compound  symmetry  system  theory  closest C-B contact [Å]  closest C-Ti contact [Å]  shortest distance from C to any Ti site of the undistorted host lattice [Å]  carbon hopping distance [Å]
titanium diboride  P6/mmm  interstitial carbon (C_i) diffusion, at the highest saddle for diffusion within the (001) plane, C next to 2 B and 3 Ti  r2SCAN  1.60  1.87  1.62  0.63